Simulation summary

crystal & space group & system & functional & remark & result \\
\hline
gas-phase ion-pair formation e⁻ + SiMe2I → SiMe2⁺ + I⁻ + e⁻ & - & - & PBE0-D3(BJ)//ωB97X-D3(BJ) & not checked against measurements & thermochemical threshold at 0 K 7.19 eV \\
gallium antimonide (GaSb) & F$\bar{4}$3m, #216 & coherent twin interface on the (111) plane, rotational twin, under 2% in-plane biaxial compression, one boundary per 36 Å & TASK on r²SCAN geometries & not checked against measurements; a shift away from the gap comes only from the repetition & calculated band gap reduction 0.003 eV; ΔE$_{v}$ relative to the perfect crystal 0.011 eV; conduction band offset relative to the perfect crystal (positive upward) 0.008 eV \\
ZnTe & F-43m & interstitial C, in the growth that favours it most, with chemical potentials relative to the elements of 0 eV for C & r²SCAN+rVV10 with HSE06 band edges & a lower state may be missing; not checked against measurements & formation energy (E$_{F}$ = E$_{g}$/2) 5.33 eV \\
glassy InGaZnO$_{4}$ & - & O atom (bonded to 1 In and 2 Ga; to 2 In and 2 Ga without the defect; 2.78 Å from the defect) at interstitial H (charge -1; as a hydroxyl; nearest metals Zn at 2.3 Å, Ga at 2.4 Å, Zn at 2.6 Å, Ga at 2.7 Å and Zn at 2.7 Å) & HSE06 on r²SCAN geometries & such values missed their lab check; a learned potential made the glass; the structure isn't a minimum in HSE06; it may ionize in a larger cell; metals trap two of the electrons, and in HSE06 such forms are almost never as stable as charge +1; includes a lasting rearrangement of the glass & ¹⁷O quadrupolar coupling constant C_Q 4.20 MHz \\
H-covered Si$_{0.75}$Ge$_{0.25}$(001) 2×1 surface, epitaxially strained by −1.0% to match Si & - & reaction H* + H* → H2(g) (recombinative desorption) at neighbouring atoms of two dimers in one row (Si-H and Ge-H), lateral cell area of 2.36 nm² & transition-state theory on rev-vdW-DF2//r²SCAN+rVV10 & r2SCAN+rVV10 missed its lab check on barriers; one random arrangement of the alloy & common logarithm of the reaction rate constant over the barrier (s⁻¹) at T = 400 °C 1.5; common logarithm of the reaction rate constant over the barrier (s⁻¹) at T = 600 °C 4.5; common logarithm of the reaction rate constant over the barrier (s⁻¹) at T = 800 °C 6.4; common logarithm of the reaction rate constant over the barrier (s⁻¹) at T = 1000 °C 7.7 \\
rutile SnO2 & P42/mnm & interstitial Ti & hybrid DFT (HSE06) & a lower state may be missing; this method missed its lab check on levels & 300 K emission peak width (FWHM) for capture of a VBM hole by the +3 charge state 0.70 eV \\
theta-alumina & - & hydrogen–hydrogen complex (H$_{i}$–H$_{i}$), charge 0, Cs symmetry, local vibrational mode: the 2nd highest of 5, mainly a rattling of the whole H2 molecule & DFT (r2SCAN) & - & mode kinetic energy fraction on the second of the defect's two H atoms 0.49; fraction of the mode's kinetic energy on one of the two H atoms of the defect 0.45 \\
L12 Al3Sc & Pm-3m & Co on Al's site & DFT (r2SCAN) & not checked against measurements & V$_{rel}$ -5.1 Å³; solute local moment 1.5 μB; change in total magnetic moment due to the defect 1.5 μB; minimum dE_f/dε over defect orientations for biaxial tensile strain in the (001) plane 44 meV/%; biaxial strain coefficient of the defect formation energy ((001) plane, tensile positive), highest value over all orientations 53 meV/%; rate of change of the formation energy with uniaxial-stress tensile strain along [100], lowest value over orientations 15 meV/% \\
bare Ru(0001) slab & - & (1-ethyl-1,4-cyclohexadiene)(ethylbenzene)ruthenium adsorbed on a full inhibitor layer of ethanol (bound by EtOH → C2H5O* + ½ H2; 5.7 per nm²), less one molecule per cell,, supercell area 1.57 nm², p$_{gas}$ = 10 Pa & transition-state theory on r²SCAN+rVV10 & not checked against measurements; the inhibitors move aside, over an unknown barrier; with estimated vibrations & log₁₀ of the equilibrium fractional surface coverage of the undissociated molecule at 250 °C, reactions excluded -9.7 \\
hexagonal gallium nitride & - & vacancy–iron complex (V$_{Ga}$–Fe$_{Ga}$), charge -3, spin 5/2, about C1 symmetry, nucleus: Fe with 4 N at 1.83 to 2.03 Å, part of the defect and with the most spin & DD-PBE0 on HSE06 geometries & transition-metal guests' couplings missed their lab check; the orbital term is left out, and may be large & ⁵⁷Fe Fermi contact coupling -11.9 MHz; axial component T of the ⁵⁷Fe hyperfine tensor (A∥ = a$_{iso}$ + 2T) 0.58 MHz \\
amorphous In-Ga-Zn oxide (In:Ga:Zn = 1:3:2) & - & O atom (bonded to 2 Ga and 1 Zn; 3.41 Å from the defect) at an O vacancy holding one H (charge -1; as H on metal; the missing O was bonded to 2 Ga and 1 Zn; nearest metals Zn at 1.2 Å, Ga at 1.8 Å, Ga at 2.2 Å, Zn at 3.1 Å and Zn at 3.6 Å) & LAK on r²SCAN geometries & such values missed their lab check; a learned potential made the glass; metals trap two of the electrons, and in HSE06 such forms are almost never as stable as charge +1; includes a lasting rearrangement of the glass & ¹⁷O quadrupolar coupling constant C_Q 4.62 MHz \\
interstitial H near the interface of SiO2 on the polar faces of 4H-SiC & - & 1.2 Å into the amorphous SiO2 from interface 1, the Si face, (0001), of 4H-SiC against SiO2, bonded to 1 C at charge +2, bonded to 1 Si at charge -1 & hybrid DFT (HSE06) & one site in one model & total spin moment in charge state +2 1 μB; shortest bond distance from the H atom, to a neighbouring C, charge state +2 1.084 Å; IAO charge on the hydrogen atom (q = +2) 0.21 e; largest local magnetic moment by Hirshfeld analysis, on C, charge state +2 0.69 μB \\
amorphous 2:1:3 indium-gallium-zinc oxide & - & Zn atom (with a share of the trapped electrons; neighbours O at 2.04, 2.04 and 2.07 Å; nearest metal Zn at 2.43 Å; 3.61 Å from the defect) at interstitial H (charge -1; as a hydroxyl; nearest metals Zn at 2.3 Å, Zn at 2.4 Å, Zn at 2.5 Å, In at 2.5 Å and Zn at 2.7 Å) & LAK on r²SCAN geometries & such values missed their lab check; a learned potential made the glass; it may ionize in a larger cell; metals trap two of the electrons, and in HSE06 such forms are almost never as stable as charge +1; includes a lasting rearrangement of the glass & ⁶⁷Zn quadrupole coupling constant (C_Q) -9.5 MHz; η$_{Q}$ 0.57 \\
Nb3B3C & Cmcm & r2SCAN structure, axes c < a < b & r²SCAN + Boltzmann transport with a constant mean free path & this method missed its lab check; so anisotropic that a polycrystal's value can lie far from the mean & 295 K Hall concentration (unsigned, from the mean Hall coefficient) 1.61 ×10²² cm⁻³; Hall mobility per nanometre of carrier mean free path (T = 295 K) 2.33 cm² V⁻¹ s⁻¹ \\
cubic scandium oxide & - & hydrogen-for-oxygen substitution (H$_{O}$) & r²SCAN with HSE06 band edges & such peaks were too low in GaN; this method missed its lab check on levels & vertical emission energy for radiative hole capture by the 0 state 4.17 eV \\
NH$_{2}$/H-terminated AlN(10$\bar{1}$0) (one NH$_{2}$ on each top-layer Al, one H on each top-layer N) & - & surface N atom (bonded to 2 H and Al, and to Al of the adsorbate; donating an H bond to N; level with the adsorbate-free surface's top heavy atom) beside the adsorbed product of the step N-H* + N-AlEt2* → (N)2AlEt* + C2H6 (earlier: AlEt3 monomer binds at N-H and loses Et as C2H6), surface concentration Γ = 1.08 nm⁻² & r²SCAN+rVV10 & the product may have lower forms & shortest N-H bond distance 1.02 Å; length of the longest nitrogen–hydrogen bond 1.03 Å; N–Al bond length 1.89 Å; d(N–Al_ads) 1.91 Å; H···A contact length of the donated hydrogen bond (A = N) 1.93 Å \\
elementary step Si$_{2}$H$_{6}$_ad → 2 SiH$_{3}$_ad on Mo(110) with a Br precoverage of 3.6 × 10¹⁴ atoms/cm² & - & lateral cell area: 1.12 nm² & RPBE//rev-vdW-DF2 & not checked against measurements; it may split as it lands; an adsorbed state may be short-lived & energy of reaction with all species adsorbed separately -1.94 eV \\
amorphous Si$_{3}$N$_{4}$ with surface densities of 4.3 NH$_{2}$ and 4.3 NH per nm² & - & tetrakis(dimethylamido)hafnium adsorbed on a full inhibitor layer of HCOOH (bound by HCOOH + NH2* → CHO2* + NH3; 4.3 per nm²), less one molecule per cell,, slab cell with a surface area of 1.16 nm² & r²SCAN+rVV10 & one patch of a glass that a learned potential made; the slab has a lower form & closest approach of the molecule's Hf to any inhibitor O atom 2.38 Å; vertical position of the precursor's Hf atom relative to the topmost non-hydrogen atom of the unperturbed layer, positive above 2.0 Å; adsorbate net charge from Bader analysis 0.01 e \\
hydroxylated monoclinic HfO2(-111), with 2.3 terminal OH and 2.3 bridging OH per nm² & - & band of the torsion of CH3 bonded to N (mixed with the skeletal bend at Si bonded to two C, N and O; the higher in wavenumber of 2 such; one mode per cell) at the reacting site after the step O-H* + SiMe2(NMe2)2 → O-SiMe2(NMe2)* + HNMe2, 1.3 nm² cell & DFT (PBEsol) & not checked against measurements; the product may have lower forms; rough, from few k-points & infrared band strength per cell, summed over the two in-plane axes 19 km/mol \\
the gas-phase dissociation BCl3(AsH3)⁺ (in loosely held pieces) → BCl2(AsH3)⁺ + Cl & - & - & ωB97M-V//ωB97X-D3(BJ) & not checked against measurements; DFT may falsely share the charge between the ion's pieces & fragmentation energy at 0 K 1.48 eV \\
isolated system of one neutral strontium atom and one neutral xenon atom & - & lowest electronic state found, relative to the separated-atom limit & scalar-relativistic Hartree-Fock & not checked against measurements & interaction energy at a separation of 3.75 Å 0.308 eV; interaction energy at a separation of 4 Å 0.214 eV; interaction energy at a separation of 4.4 Å 0.117 eV \\
bare Pt(111) slab & - & tetrakis(dimethylamido)hafnium adsorbed on a full inhibitor layer of bis(dimethylamino)dimethylsilane (bound by SiMe2(NMe2)2 → SiC6H17N2* + ½ H2; 1.2 per nm²), slab cell with a surface area of 1.67 nm² & transition-state theory on r²SCAN+rVV10 & not checked against measurements; with estimated vibrations & Arrhenius E$_{des}$ for intact molecular desorption at 250 °C 1.66 eV; log10 of the frequency factor for molecular desorption in s⁻¹ at 250 °C 23.0; log10(k$_{des}$/s⁻¹) for molecular desorption at 150 °C 3.2; log10(k$_{des}$/s⁻¹) for molecular desorption at 250 °C 7.0; log10(k$_{des}$/s⁻¹) for molecular desorption at 350 °C 9.5 \\
wurtzite AlN co-doped with 25% Mg and 25% Hf on the cation sublattice, with the dopants restricted to every other basal plane & - & no external stress, supercell composition Al$_{24}$Mg$_{12}$Hf$_{12}$N$_{48}$, one polar domain & DFT (LDA) & not checked against measurements & stiffness matrix element C11 273 GPa; stiffness matrix element C12 126 GPa; stiffness matrix element C13 125 GPa; stiffness matrix element C33 182 GPa; stiffness matrix element C44 76 GPa \\
single layer of NbOI$_{2}$-type NbOCl$_{2}$ & - & at +4% strain along the metal-oxygen chain axis with the other axis held, relaxed from a polar start & PBEsol with spin-orbit coupling & not checked against measurements & valence band edge E$_{v}$(S) relative to the vacuum above the top surface -5.859 eV; E$_{CBM}$ at Y w.r.t. the vacuum above the top surface -4.752 eV \\
substitutional Sn at the Pt site 1.0 Å below the Si-terminated PtSi(011) surface & - & unit cell with b < a < c, Sn leaves the site during geometry optimization & BEEF-vdW on rescaled rev-vdW-DF2 geometries & the same calculation in rev-vdW-DF2 missed its lab check on pure metals; reference state: metastable, as a structure with a displaced host atom lies lower & impurity segregation energy, E(this site) − E(same site type 4.0 Å deep) -2.62 eV \\
gaseous V(OEt)4 & - & - & PBE0-D3(BJ) & - & minimum V-O distance from the central atom to a ligand 1.763 Å; max. V-O bond length (central atom to ligand) 1.778 Å; intrinsic atomic orbital (IAO) charge of the central V atom 1.50 e; central-atom V charge from Bader charge analysis 2.16 e \\
Cu$_{2}$O(100) model of the Cu native oxide, with 5.6 bridging OH sites per nm² & - & reaction C5H7O2* + H* → Hacac at a full inhibitor layer of acetylacetone (enol) (bound by Hacac + OH* → C5H7O2* + H2O; 2.8 per nm²), slab cell with a surface area of 1.43 nm² & transition-state theory on r²SCAN+rVV10 & this method missed its lab check on layers' densities and losses; the saddle may be that of another motion & log10 of the net turnover frequency in s⁻¹ at 150 °C, neglecting competing reactions -16.2; log10 of the net turnover frequency in s⁻¹ at 250 °C, neglecting competing reactions -9.6; log10 of the net turnover frequency in s⁻¹ at 350 °C, neglecting competing reactions -5.1; log10 of the net turnover frequency in s⁻¹ at 450 °C, neglecting competing reactions -1.8 \\
surface reaction CHNH$_{2}$_ads → NH$_{2}$_ads + CH_ads over W(110) & - & - & harmonic transition-state theory on RPBE//rev-vdW-DF2 & - & log₁₀ of the forward rate constant k$_{f}$ (s⁻¹) at 200 °C 9.1; log₁₀ of the forward rate constant k$_{f}$ (s⁻¹) at 300 °C 9.9; log₁₀ of the forward rate constant k$_{f}$ (s⁻¹) at 400 °C 10.5; log10 of the backward rate constant in site⁻¹ s⁻¹ at 300 °C and unit coverages -4.4 \\
exchange reaction IrF$_{6}$(g) + SiH$_{2}$Cl$_{2}$(g) → IrClF$_{5}$(g) + SiH$_{2}$ClF(g) & - & - & PW6B95-D3(BJ)//ωB97X-D3(BJ) & not checked against measurements; strong spin-orbit coupling is left out & Δ$_{r}$H(298 K) -84.0 kJ mol⁻¹ \\
amorphous 1:1:2 indium-gallium-zinc oxide & - & O atom (bonded to 1 Ga and 2 Zn; 2.40 Å from the defect) at interstitial H (charge +1; as a hydroxyl; nearest metals Ga at 2.4 Å, Zn at 2.6 Å, Zn at 2.8 Å, Ga at 2.8 Å and In at 3.0 Å) & DFT (r2SCAN) & such values missed their lab check; a learned potential made the glass & ¹⁷O quadrupolar coupling constant C_Q 5.24 MHz; η$_{Q}$ 0.30 \\
Si adatom on the B20-type RhSi(111) surface terminated by Si atoms & - & ideal surface with the energetically preferred termination & RPBE & the same calculation in r2SCAN missed its lab check on pure metals' adatoms; this ideal face wouldn't be stable in equilibrium & migration barrier 0.76 eV; E$_{f}$ + E$_{m}$, stoichiometric, 300 °C 1.57 eV \\
gas-phase reaction SiF3(hfac) → SiF3 + hfac & - & hfac: hexafluoroacetylacetonato & PBE0-D3(BJ) & - & shortest Si-O distance to the leaving group in the reactant geometry 1.699 Å; longest Si-O(leaving ligand) distance in the reactant geometry 2.020 Å; overall Wiberg-Mayer bond order between the leaving ligand and the rest of the complex 0.94; Bader charge of the leaving ligand in the reactant -0.81 e; D$_{e}$ to unrelaxed fragments 518 kJ mol⁻¹ \\